DFT-r2SCAN gives TiPdP8 (P-31c, No. 163) a heat of formation of -0.39 eV/atom.

r2SCAN+rVV10 gives SrLaO2Cl (Cmcm) a heat of formation of -3.29 eV/atom.

PET-OMat, harmonic, on a structure that the potential relaxed and DFT didn't predicts that Ba7Fe2O10 (I4/mmm, No. 139) has a lowest Γ-point optical phonon frequency from a machine-learned potential (negative if imaginary) of 31 cm^-1, a maximum phonon frequency at Γ from a machine-learned interatomic potential (no NAC) of 583 cm^-1, a lowest phonon frequency at cell-doubling wavevectors from a machine-learning potential (negative if imaginary) of 18 cm^-1, a most negative phonon frequency (MLIP, 0 if no imaginary modes) of 0 cm^-1, a highest phonon wavenumber calculated with a machine-learning force field of 627 cm^-1 and a mean phonon frequency ⟨ω⟩ (MLIP) of 208 cm^-1.

DFT-HSE06 gives KB2AsO6 (Cc, No. 9) a theoretical minimum direct band gap of 4.83 eV.